First-principles data

* Co5 Rh3 Ru2 (P3m1, no. 156), Fe$_{\mathrm{Co}}$ (site 5 of 5), 20% Fe doping: hybrid DFT (HSE06) electronic density of states near the Fermi level (within about 0.4 eV) 0.523 states/eV per atom, spin polarisation in the vicinity of the Fermi level -10.38 %, total magnetic moment per cell 13.52 Bohr magnetons, maximum spin magnetic moment on a single atom 3.467 Bohr magnetons
* HfNi3Zn2 (P-3m1): DFT-PBEsol (remark: without LO-TO splitting) highest phonon wavenumber at q = 0 (without LO–TO splitting) 251 cm^-1
* Co7 Ge1 (Pmm2, no. 25): DFT (r2SCAN) electronic density of states near the Fermi level (within about 0.4 eV) 0.804 states/eV per atom, spin polarisation in the vicinity of the Fermi level -63.62 %, maximum spin magnetic moment on a single atom 1.911 Bohr magnetons
* Cd3 Mg1 S3 Se1 (Pmm2, no. 25): DFT-PBEsol electron band mass 0.14 m_e
* Ag2ZnSiS4 (Pmn21), (110) surface, 10.0 Å film: hybrid DFT (HSE06) ionization energy 6.24 eV
* Mo1 Ta3 (P4/nmm, no. 129), (001)-oriented surface, d$_{slab}$ = 13.0 Å: hybrid DFT (HSE06) (remark: doubtful: it includes the strain energy of another functional's geometry) surface energy per unit area 2.75 J/m²
* Cu1 Mo1 (P4/mmm, no. 123): rev-vdW-DF2 electronic density of states near the Fermi level (within about 0.4 eV) 0.670 states/eV per atom
* alpha-NbPd$_3$, Sc$_{\mathrm{Pd}}$ (site 1 of 2), 1 out of 27: r2SCAN+SOC electronic density of states near the Fermi level (within about 0.4 eV) 0.537 states/eV per atom
* Ag4 Mg1 Pd5 (P4/mmm, no. 123), (110)-oriented surface, d$_{slab}$ = 6.7 Å: hybrid DFT (HSE06) (remark: doubtful: it includes the strain energy of another functional's geometry) surface energy per unit area 1.10 J/m²
* RuPt2Al4 (R-3m), Ag substituting for Pt, 1 in 8: BEEF-vdW (remark: doubtful) electronic density of states near the Fermi level (within about 0.4 eV) 0.223 states/eV per atom
* Be2 Se1 Te1 (I$\bar{4}$2d, no. 122), (110)-oriented surface, d$_{slab}$ = 11.4 Å: PBEsol+D3 electron affinity 3.70 eV
* Mg1 Te4 Y2 (C2/m, no. 12), (001)-oriented surface, d$_{slab}$ = 13.1 Å: hybrid DFT (HSE06) electron affinity 4.33 eV
* As2 Cd1 (I4$_1$22, no. 98), Mo$_{\mathrm{Cd}}$, 1 out of 16: hybrid DFT (HSE06) (remark: doubtful: the run may have ended in a false, metastable or unconverged electronic or spin state) calculated largest eigenvalue gap in the neighborhood of the Fermi level 0.915 eV, calculated highest occupied to lowest unoccupied eigenvalue gap 0.915 eV, total magnetic moment per cell 2 Bohr magnetons, maximum spin magnetic moment on a single atom 1.911 Bohr magnetons [experimental value: undoped As2 Cd1 (tetragonal, I4122): band gap = 1.0 eV]
* C2 N2 Ta1 Ti3 (R$\bar{3}$m, no. 166): DFT (r2SCAN) lattice parameter a 3.056 Å, unit-cell edge length c 29.90 Å, volumetric mass density 7.756 g cm⁻³, nearest-neighbor distance averaged over all atoms 2.146 Å, minimum atomic pair distance r$_{min}$ 2.132 Å
* Sb2 Sn1 Te4 (R$\bar{3}$m, no. 166), Ag$_{\mathrm{Sb}}$, 1 out of 8: TASK calculated largest eigenvalue gap in the neighborhood of the Fermi level 0.713 eV, calculated highest occupied to lowest unoccupied eigenvalue gap 0.000 eV
* La2YSbP (Pmc21): PET-OMAD-S (machine-learned potential) mean atomic volume 27.5 Å³/atom